Computed values

compound; space group; system; theory; remark; result
Eu2H3F; P-3m1; -; DFT (PBEsol); -; lowest q = 0 optical phonon frequency ν_opt (minus sign if imaginary) 76.36 cm^-1
BaLuP2O8; P-3m1; -; MACE-MPA-0 (machine-learned potential); -; lowest q = 0 optical phonon frequency ν_opt (minus sign if imaginary) 48.82 cm^-1
PtCuAl; Imma; -; MACE-MPA-0 (machine-learned potential); -; lowest q = 0 optical phonon frequency ν_opt (minus sign if imaginary) -93.14 cm^-1
KCaTi2O6; P4/mmm; -; SevenNet-0 (machine-learned potential); -; lowest q = 0 optical phonon frequency ν_opt (minus sign if imaginary) -142.3 cm^-1
Mg2PdGaO6; R3; -; SevenNet-l3i5 (machine-learned potential); -; lowest q = 0 optical phonon frequency ν_opt (minus sign if imaginary) 166.4 cm^-1
LiICl2; P63/mmc; -; MACE-MPA-0 (machine-learned potential); -; lowest q = 0 optical phonon frequency ν_opt (minus sign if imaginary) 30.22 cm^-1
NiInSn; F-43m; -; PET-OMat-S (machine-learned potential); -; lowest q = 0 optical phonon frequency ν_opt (minus sign if imaginary) 133.2 cm^-1
Y3Rh2NiIn3; P-62m; -; PET-OMat-S (machine-learned potential); -; lowest q = 0 optical phonon frequency ν_opt (minus sign if imaginary) 75.33 cm^-1
Ca2Cu3Ga; R-3m; -; HSE06 hybrid DFT; -; lowest q = 0 optical phonon frequency ν_opt (minus sign if imaginary) 98.78 cm^-1
TaAgGa2; P4/mmm; -; DFT (PBEsol); -; lowest q = 0 optical phonon frequency ν_opt (minus sign if imaginary) 96.38 cm^-1
Rb4IrS4; C2/m; -; HISS; not the ground state; lowest q = 0 optical phonon frequency ν_opt (minus sign if imaginary) 47.93 cm^-1
Mn3Ni5; Cmmm; -; MEAM (force field); doubtful: it relaxed to a cell whose proportions differ from the given one's by over 8%; lowest q = 0 optical phonon frequency ν_opt (minus sign if imaginary) 144.6 cm^-1
Mo6SnPb; Pm-3; -; PET-OMAD-S (machine-learned potential); -; lowest q = 0 optical phonon frequency ν_opt (minus sign if imaginary) 96.47 cm^-1
SrMg2F6; C2/m; -; SevenNet-0 (machine-learned potential); -; lowest q = 0 optical phonon frequency ν_opt (minus sign if imaginary) 96.14 cm^-1
MnCr2GeSe6; R3; -; MACE-MPA-0 (machine-learned potential); -; lowest q = 0 optical phonon frequency ν_opt (minus sign if imaginary) 72.38 cm^-1
ordered Mg0.75Cd0.25F2; Cmmm; (100) in-plane biaxial strain of +1.5%; DFT (PBEsol); -; "lowest q = 0 optical phonon frequency ν_opt (minus sign if imaginary) 75.13 cm^-1; mean clamped-ion dielectric constant 2.159; directionally averaged long-wavelength refractive index 1.469"